Compound	System	Functional	Remark	Energy of C in the substitutional position above its ground-state configuration there [eV]	Energy of the C interstitial relative to the lowest-energy C configuration there [eV]
C diffusion along the coincidence interface of Mo(110) with Si-terminated 3C-SiC(111)	matched at 6:5 surface cells, rotated by 19.5°, SiC strained by 2.3% and 0.2%	RPBE	the same calculation in r2SCAN missed its lab check; an idealized interface	0.90	0.00